Computed values

With MACE-MPA-0 (machine-learned potential), we obtain for TiInO₃ in R3c, no. 161 (remark: doubtful: the cell and its end members may not have kept one structure) an energy of mixing from In2O3 and Ti2O3 in the R-3c structure of 54.82 meV/atom.